Calculations on the metathesis reaction Mo(CH2CHCH2)4 + Al(CH3)3 → Mo(CH2CHCH2)3(CH3) + Al(CH2CHCH2)(CH3)2 in the gas phase with ωB97X-D3(BJ) yield a ΔSr(T = 298 K, P = 1 bar) of 42.3 J/(mol K) and a change in zero-point energy on reaction of -7.2 kJ mol⁻¹. Calculations on the gas-phase protolysis VCl4 + CH3OH → V(CH3O)Cl3 + HCl with ωB97X-D3(BJ) yield a ΔSr(T = 298 K, P = 1 bar) of 2.0 J/(mol K) and a change in zero-point energy on reaction of -10.3 kJ mol⁻¹. Calculations on the metathesis reaction PtF6 + SiH2Cl2 → PtClF5 + SiH2ClF in the gas phase with ωB97X-D3(BJ) yield a ΔSr(T = 298 K, P = 1 bar) of 22.1 J/(mol K) and a change in zero-point energy on reaction of -0.8 kJ mol⁻¹. Calculations on the gas-phase abstraction process Al(CH3CH(CH3)O)(CH3)2 + Cl → Al(CH3CH(CH2)O)(CH3)2 + HCl with ωB97X-D3(BJ) yield a ΔSr(T = 298 K, P = 1 bar) of 22.0 J/(mol K) and a change in zero-point energy on reaction of -21.1 kJ mol⁻¹. With ωB97X-D3(BJ), we obtain for the gas-phase oxidative-addition pathway from Rh(CH2CHCH2)(CO)2 + CH4 to RhH(CH2CHCH2)(CH3)(CO)2 (remark: a species has a lower, rearranged form) a ΔSr(T = 298 K, P = 1 bar) of -145.6 J/(mol K) and a change in zero-point energy on reaction of 4.6 kJ mol⁻¹. Calculations on the vapor-phase conversion of RuH2(PF3)4 and NH2 into RuH(PF3)4 and NH3 by an abstraction mechanism with ωB97X-D3(BJ) yield a ΔSr(T = 298 K, P = 1 bar) of 2.3 J/(mol K) and a change in zero-point energy on reaction of 17.6 kJ mol⁻¹. With ωB97X-D3(BJ), we obtain for the metathesis reaction ReF6 + SiH2I2 → ReF5I + SiH2FI in the gas phase a ΔSr(T = 298 K, P = 1 bar) of 10.3 J/(mol K) and a change in zero-point energy on reaction of 3.1 kJ mol⁻¹. Calculations on the gas-phase conversion of TaH2I3 to TaH3I2 via protonolysis by H2 with release of HI with ωB97X-D3(BJ) yield a ΔSr(T = 298 K, P = 1 bar) of 46.4 J/(mol K) and a change in zero-point energy on reaction of 0.6 kJ mol⁻¹.